First-principles data

Formula & Symmetry & Case & Theory & Lowest optical phonon at the zone centre (negative if imaginary) [cm⁻¹] \\
\hline
BiY2O2 & #139 & (100) biaxial strain, ε_∥ = +2.4%, ε_⊥ = 0 & PBEsol & 49.49 \\